Crystal & Symmetry & Case & Theory & Remark & Result \\
\hline
Zr2MgO5 & No. 63 & +1.5% biaxial strain in the (001) plane, other dimensions held & DFT (PBEsol) & - & energy relative to the unstrained cell 6.686 meV/atom; mean in-plane stress, positive in tension 5.540 GPa \\
ZnMg3O4 & No. 166 & +1% uniaxial strain along [11-20], other dimensions held & MACE-MPA-0 (machine-learned potential) & - & energy relative to the unstrained cell 0.892 meV/atom; uniaxial stress, positive in tension 2.893 GPa \\
AuAgF4 & No. 140 & +1% biaxial strain in the (001) plane & vdW-DF-cx & - & energy relative to the unstrained cell 0.453 meV/atom; mean in-plane stress, positive in tension 0.463 GPa \\
WMoN2 & P3m1 & +0.75% biaxial strain in the (0001) plane & DFT (PBE) & doubtful & energy relative to the unstrained cell 2.071 meV/atom \\